orthorhombic Al₂Co₁₆Nb₅Ti (space group Fmmm) by SevenNet-0 (machine-learned potential) -> transverse speed of sound in a polycrystal 2.537 km/s, elastic Debye temperature 368.1 K
monoclinic BaMg₁₀Ni₄Sr (space group C2/m) by PET-OMat-S (machine-learned potential) -> transverse speed of sound in a polycrystal 2.479 km/s, elastic Debye temperature 292.6 K
tetragonal AsNi₁₀PV₂ (space group I4/mmm) by MACE-MPA-0 (machine-learned potential) -> transverse speed of sound in a polycrystal 3.106 km/s, elastic Debye temperature 453.1 K
Y2ScC (space group C2/c) by PET-OMAD-S (machine-learned potential) -> transverse speed of sound in a polycrystal 2.783 km/s, elastic Debye temperature 325.9 K